Computed values

Cu in No. 225, ordered substitutional alloy with Zn occupying 1/16 of the Cu sites, neutral Cu15Zn cell of symmetry Im-3m, in tension along [110], other stresses relaxed by DFT-r2SCAN => interatomic distance for the most elongated Cu–Cu neighbor pair under 8.1% tensile strain 2.741 Å, interatomic distance for the most elongated Cu–Cu neighbor pair under 8.8% tensile strain 2.758 Å, interatomic distance for the most elongated Cu–Cu neighbor pair under 10% tensile strain 2.793 Å